Simulation summary

Ca8Zr7TiF48 (Fm-3m) | PBE0 | density ρ: 2.58 g/cm³
SrRe4Si2 (Cmmm), no spin | PBE | density ρ: 11.82 g/cm³ | E_coh per atom: 6.23 eV atom⁻¹ | electronic DOS g(E_F): 0.82 per eV per atom
hexagonal ScTe (No. 194), non-spin-polarized | r2SCAN | density ρ: 5.61 g/cm³ | E_coh per atom: 4.43 eV atom⁻¹ | electronic DOS g(E_F): 1.151 per eV per atom [experiment: ScTe (hexagonal, P63/mmc): density = 5.65 g/cm³ (298 K)]
monoclinic Zn3Se3·8H2O (No. 4) | r2SCAN+rVV10 | density ρ: 3.02 g/cm³ | decomposition energy (negative if stable): 26 meV per atom | E_coh per atom: 3.44 eV atom⁻¹
orthorhombic MnO(OH) (No. 33) | r2SCAN+U+rVV10 | density ρ: 3.96 g/cm³ [experiment: MnO(OH) (monoclinic, P21/c): density = 4.3 g/cm³ (298 K)]
orthorhombic Ti5Cu7B8 (No. 47) | PBE | density ρ: 6.25 g/cm³ | decomposition energy (negative if stable): 34 meV per atom | E_coh per atom: 5.68 eV atom⁻¹ | electronic DOS g(E_F): 0.32 per eV per atom
tetragonal MoOCl3 (No. 113) | r2SCAN+rVV10 | density ρ: 3.34 g/cm³ | decomposition energy (negative if stable): -14 meV per atom | E_coh per atom: 3.99 eV atom⁻¹ [experiment: MoOCl3 (monoclinic, P21/c): density = 3.151 g/cm³ (single crystal, X-ray density, X-ray diffraction)]
4H-BaCrO3 (No. 194) | r2SCAN | density ρ: 6.16 g/cm³ | E_coh per atom: 5.45 eV atom⁻¹ | electronic DOS g(E_F): 0.64 per eV per atom
Mo3S4 (Amm2) | r2SCAN | density ρ: 5.34 g/cm³ | decomposition energy (negative if stable): 98 meV per atom | E_coh per atom: 4.84 eV atom⁻¹ | electronic DOS g(E_F): 0.14 per eV per atom [experiment: Mo3S4 (R-3): density = 5.2 g/cm³ (X-ray density from lattice parameters)]
orthorhombic Mg3OsH6 (No. 38) | r2SCAN | density ρ: 4.31 g/cm³ | decomposition energy (negative if stable): 32 meV per atom | E_coh per atom: 3.06 eV atom⁻¹
orthorhombic VF4 (No. 64) | r2SCAN+U+rVV10 | density ρ: 3.46 g/cm³ | decomposition energy (negative if stable): -32 meV per atom [experiment: VF4 (hexagonal): density = 3150 kg/m³]
rhombohedral Sb2TeSe2 (No. 160) | r2SCAN+rVV10 | density ρ: 6.05 g/cm³ | decomposition energy (negative if stable): 9 meV per atom | E_coh per atom: 2.93 eV atom⁻¹
cubic MnNiCuIn (No. 216) | r2SCAN | density ρ: 8.57 g/cm³ | decomposition energy (negative if stable): 55 meV per atom | E_coh per atom: 3.67 eV atom⁻¹ | electronic DOS g(E_F): 0.43 per eV per atom
rhombohedral Nb2Be15Ga2 (No. 166) | r2SCAN | density ρ: 4.17 g/cm³ | decomposition energy (negative if stable): 75 meV per atom | E_coh per atom: 4.10 eV atom⁻¹ | electronic DOS g(E_F): 0.24 per eV per atom
tetragonal Cs2CuMnS4 (No. 82) | PBE | density ρ: 3.78 g/cm³ | decomposition energy (negative if stable): 44 meV per atom | E_coh per atom: 3.39 eV atom⁻¹
hexagonal TiSbI3Cl4 (No. 186) | r2SCAN+D4 | density ρ: 3.30 g/cm³ | decomposition energy (negative if stable): 31 meV per atom
rhombohedral Ba2SbBr (No. 166) | r2SCAN+rVV10 | density ρ: 4.76 g/cm³ | decomposition energy (negative if stable): 29 meV per atom | E_coh per atom: 3.98 eV atom⁻¹
zircon-type ThGeO4 | r2SCAN | density ρ: 7.07 g/cm³ | decomposition energy (negative if stable): -4 meV per atom [experiment: density = 7.08 g/cm³ (zircon (β), directly measured density)]
orthorhombic Sr3N2Te (No. 62) | r2SCAN | density ρ: 4.63 g/cm³ | decomposition energy (negative if stable): 90 meV per atom | E_coh per atom: 3.95 eV atom⁻¹
orthorhombic LuNi2Si (No. 63) | r2SCAN | density ρ: 9.19 g/cm³ | decomposition energy (negative if stable): 42 meV per atom | E_coh per atom: 5.28 eV atom⁻¹ | electronic DOS g(E_F): 0.53 per eV per atom
orthorhombic KCuO (No. 63) | PBE | density ρ: 2.94 g/cm³ | E_coh per atom: 3.48 eV atom⁻¹ [experiment: KCuO (KAgO type, I-4m2): density = 3.32 g/cm³ (X-ray density)]
Li4Cu3Cr6Se12 (P1) | r2SCAN+rVV10 | density ρ: 5.40 g/cm³ | decomposition energy (negative if stable): 99 meV per atom | E_coh per atom: 3.77 eV atom⁻¹ | electronic DOS g(E_F): 0.16 per eV per atom
tetragonal Mn2AsSe (No. 141) | r2SCAN | density ρ: 5.76 g/cm³ | decomposition energy (negative if stable): 104 meV per atom | E_coh per atom: 3.55 eV atom⁻¹ | electronic DOS g(E_F): 0.28 per eV per atom
CeHfCo4B4 (P4/mmm) | r2SCAN | density ρ: 8.90 g/cm³ | decomposition energy (negative if stable): 34 meV per atom | E_coh per atom: 5.92 eV atom⁻¹ | electronic DOS g(E_F): 0.43 per eV per atom